Simulation summary

Compound; Space group; System; Method; Local spin population from Voronoi analysis [electrons]; Site-projected net spin of s character (PAW sphere) [electrons]; PAW-sphere p spin population of the atom [electrons]; Atomic d spin population ρd (PAW sphere) [electrons]
diamond cubic Si; No. 227; C_i–B_Si, charge 0, spin 1/2, about C2v symmetry, nucleus: Si with 1 C at 1.87 Å and 3 Si at 2.34 to 2.44 Å, 1.87 Å from the atom with the most spin, mean of 2 alike; HSE06 hybrid DFT; 0.010; -0.003; -0.011; 0.011